Q: What does DFT (PBEsol) give for a neutral Ir antisite on the P site (IrP) in BaIr2P2 (space group #139) (25-atom supercell, elemental reference states)?
A: The energy of formation is 1.62 eV.

Q: What does MACE-MPA-0 (machine-learned potential) give for a neutral native Se interstitial (Se(i)) in Na3AlGeSe (space group #9) (24-atom supercell, elemental reference states)?
A: The energy of formation is -1.32 eV.

Task: estimate the RPBE result for a neutral native O interstitial (O(i)) in Hf4SnGeSi2O16 (space group #115) (24-atom supercell, elemental reference states) (remark: doubtful: it includes the strain energy of another functional's geometry).
Answer: energy of formation 1.77 eV

Q: What does DFT (r2SCAN) give for a neutral vacancy on the Pd sublattice (VPd) in L10 PdPt (32-atom host supercell, Pd-rich regime) (remark: doubtful: it includes the strain energy of another functional's geometry)?
A: The energy of formation is 1.16 eV.

Task: estimate the DFT (PBEsol) result for a neutral vacancy on the Sr sublattice (VSr) (site 1 of 3) in Sr5CdO6 (space group #47) (24-atom supercell, elemental reference states).
Answer: energy of formation 8.16 eV

Q: What does rVV10 give for a neutral Ge vacancy in half-Heusler TiPtGe (space group F-43m) (24-atom cell, from the pure elements)?
A: The energy of formation is 3.34 eV.

Q: What does DFT (r2SCAN) give for a neutral Sc antisite on the Al site (ScAl) in ScAlO3 (space group #161) (40-atom supercell, elemental reference states) (remark: doubtful: it includes the strain energy of another functional's geometry)?
A: The energy of formation is -0.89 eV.

Task: estimate the PBE+D3(BJ) result for a neutral S antisite on the Se site (SSe) (next to 3 W) in W3MoS6Se2 (space group #8) (36-atom supercell, elemental reference states).
Answer: energy of formation -0.60 eV

Task: estimate the MACE-MPA-0 (machine-learned potential) result for a neutral Ge vacancy in SnGeO4 (space group Pmn21) (24-atom cell, from the pure elements).
Answer: energy of formation 10.39 eV

Q: What does DFT (PBE) give for a neutral vacancy on the Zn sublattice (VZn) in ordered Mg0.5Zn0.5O (space group #156) (36-atom supercell, elemental reference states)?
A: The energy of formation is 5.52 eV.

Task: estimate the DFT (PBEsol) result for a neutral vacancy on the Ta sublattice (VTa) in Zr2TaCo2Si3 (space group #36) (48-atom supercell, elemental reference states).
Answer: energy of formation 3.46 eV

Q: What does DFT (PBE) give for a neutral vacancy on the N sublattice (VN) (site 2 of 2) in ZrTiN2O (space group #9) (30-atom supercell, elemental reference states)?
A: The energy of formation is 2.69 eV.

Q: What does PBE+D3(BJ) give for a neutral Ge antisite on the Si site (GeSi) in Sn2SiGe3 (space group #156) (24-atom supercell, elemental reference states) (remark: doubtful: it includes the strain energy of another functional's geometry)?
A: The energy of formation is -0.19 eV.

Q: What does PET-MAD-S 1.6 (machine-learned potential) give for a neutral vacancy on the Nb sublattice (VNb) in NbRu2Al (space group #225) (32-atom supercell, elemental reference states)?
A: The energy of formation is 4.26 eV.

Q: What does PET-OMAD-S (machine-learned potential) give for a neutral vacancy on the Ge sublattice (VGe) in Sn2CGe (space group #160) (28-atom supercell, elemental reference states)?
A: The energy of formation is -0.37 eV.

Task: estimate the r2SCAN+SOC result for a neutral C vacancy in Zr2CN (space group Pmmm) (under +3% of biaxial strain in the (100) plane ({110} on the underlying cubic axes), 32-atom cell, from the pure elements) (remark: doubtful: it includes the strain energy of another functional's geometry).
Answer: energy of formation 1.54 eV

Q: What does WC give for a neutral vacancy on the Sb sublattice (VSb) in TaFeSb (space group #119) (biaxial ε_∥ = -0.5%, (001) plane in the ordered lattice's basis, cell size 24 atoms, μ_i at pure-element values)?
A: The energy of formation is 5.91 eV.

Q: What does DFT (PBE) give for a neutral vacancy on the Ca sublattice (VCa) in Na2CaOF2 (space group #123) (24-atom supercell, elemental reference states)?
A: The energy of formation is 8.68 eV.

Q: What does PET-OMat-S (machine-learned potential) give for a neutral vacancy on the C sublattice (VC) in Ba2Li2CS (space group #187) (24-atom supercell, elemental reference states)?
A: The energy of formation is -0.96 eV.

Q: What does DFT (PBEsol) give for a neutral S antisite on the Te site (STe) in HfSTe (space group #156) (27-atom supercell, elemental reference states) (remark: doubtful: it includes the strain energy of another functional's geometry)?
A: The energy of formation is -1.32 eV.

Q: What does DFT (LDA) give for a neutral vacancy on the N sublattice (VN) (site 2 of 2) in δ-MoN (space group #186) (32-atom host supercell, Mo-rich regime)?
A: The energy of formation is 0.81 eV.

Q: What does DFT (PBEsol) give for a neutral W vacancy in WO3 (space group Pm-3m) (32-atom cell, W-rich) (remark: doubtful: it includes the strain energy of another functional's geometry)?
A: The energy of formation is 18.05 eV.

Q: What does PET-OMat-S (machine-learned potential) give for a neutral P interstitial in Ga4AlP5 (space group Cm) (30-atom cell, from the pure elements)?
A: The energy of formation is 3.08 eV.

Q: What does MACE-MPA-0 (machine-learned potential) give for a neutral vacancy on the O sublattice (VO) (next to 1 Ta) in K2TaNbO6 (space group #99) (30-atom supercell, elemental reference states)?
A: The energy of formation is 4.95 eV.

Task: estimate the DFT (PBE) result for a neutral native Sn interstitial (Sn(i)) in TaSi3C3Sn (space group #25) (32-atom supercell, elemental reference states).
Answer: energy of formation -0.16 eV

Task: estimate the BLYP result for a neutral vacancy on the In sublattice (VIn) (site 5 of 6) in In3As2Sb (space group #1) (24-atom supercell, elemental reference states) (remark: doubtful: it includes the strain energy of another functional's geometry).
Answer: energy of formation 2.45 eV

Task: estimate the r2SCAN+D3(BJ) result for a neutral Sn vacancy (site 1 of 4) in Sn4SSe7 (space group Pm) (24-atom cell, from the pure elements).
Answer: energy of formation 3.05 eV

Q: What does WC give for a neutral vacancy on the O sublattice (v(O)) in NaVO2 (space group #12) (biaxially strained by +1.5% in the (001) plane ({0001} in hexagonal notation), cell of 36 atoms, elemental reference states) (remark: not the ground state; doubtful: it includes the strain energy of another functional's geometry)?
A: The energy of formation is 5.59 eV.

Q: What does SevenNet-0 (machine-learned potential) give for a neutral vacancy on the Mn sublattice (VMn) in MnB2 (space group #191) (24-atom host supercell, Mn-rich regime) (remark: not the ground state)?
A: The energy of formation is 1.11 eV.

Q: What does DFT (r2SCAN) give for a neutral vacancy on the Cu sublattice (VCu) in AgCuAl (space group #44) (27-atom supercell, elemental reference states)?
A: The energy of formation is 0.36 eV.

Q: What does SevenNet-0+D3(BJ) (machine-learned potential) give for a neutral vacancy on the O sublattice (VO) (site 2 of 9) in rhombohedral Ca3SiO5 (27-atom supercell, elemental reference states)?
A: The energy of formation is 6.22 eV.

Q: What does MACE-MPA-0 (machine-learned potential) give for a neutral vacancy on the N sublattice (VN) (site 1 of 3) in Al2B3N5 (space group #5) (30-atom supercell, elemental reference states)?
A: The energy of formation is 4.57 eV.